optB88-vdW//rev-vdW-DF2 run on the reaction CH3C(O)O* → CH2C(O)O* + H* on Rh(111) (remark: the same calculation in rev-vdW-DF2 missed its lab check) finished: transition-state energy relative to the adsorbed reactant = 1.15 eV
rev-vdW-DF2 run on reaction Al(CH3CH(CH2)CH3)2* → Al(CH3CH(CH2)CH3)* + CH3CH(CH2)CH3* on Al-terminated Al3Ta(110) (remark: this method missed its lab check; only an estimate, as no saddle converged) finished: transition-state energy relative to the adsorbed reactant = 0.22 eV
r2SCAN+rVV10//rev-vdW-DF2 run on elementary step C₂H₄_ad → 2 CH₂_ad on Si-terminated NiSi₂(111) (remark: the same calculation in rev-vdW-DF2 missed its lab check; the barrier may be too low, as DFT didn't follow the whole path) finished: transition-state energy relative to the adsorbed reactant = 1.68 eV, TS energy vs. gas-phase reactant = 0.37 eV
optB88-vdW//rev-vdW-DF2 run on reaction OH* → H* + O* on Si-terminated tetragonal MoSi2(112) precovered with 7.3 O per nm², 1.24 nm² cell (remark: the same calculation in rev-vdW-DF2 missed its lab check on clean surfaces' barriers; the surface itself rearranges; the layer rearranges into a lower form than its reference; the layer has a lower arrangement that the search missed; counts from the reactant's rearranged layer; may include a further rebuilding of the surface) finished: transition-state energy relative to the adsorbed reactant = 0.42 eV, reverse barrier referenced to the products adsorbed separately = 1.62 eV